Calculated properties

With r²SCAN, we obtain for ordered InP0.2As0.8 in #44 a formation enthalpy of -0.39 eV per atom.

With rVV10, we obtain for PdTe2Br6 in #2 an atomic volume of 33.2 Å³ per atom.

With HSE06+D3, we obtain for C6H4F8N2O6 in #2 a computed lowest direct bandgap of 6.383 eV.

With OFR2, we obtain for the Y-Co-Ni compound YCo3Ni2 in #191 (↑↑ spin arrangement) a N(E) within ~0.2 eV of E_F of 1.161 states/eV per atom, a near-E_F spin polarization of -70.64 % and a maximum site-projected spin moment of 1.525 μB.

Calculations on PbCdSn2Se4 in P2 with GGA-PBEsol yield a formation enthalpy of -0.46 eV per atom.

With PET-OMat-S (machine-learned potential), we obtain for Sm2NiZnO6 (samarium nickel zinc oxide) in #12 a minimum optical phonon frequency ω_min at the Γ point (imaginary modes negative) of 91.97 cm^-1.

Calculations on SrS3 in Aea2 (-2.4% biaxial strain in the (001) plane) with HSE yield an atomic volume of 25.0 Å³ per atom.

Calculations on ordered Mo0.5W0.5Ir2Si in #123 with GGA-PBEsol yield a formation enthalpy of -0.45 eV per atom.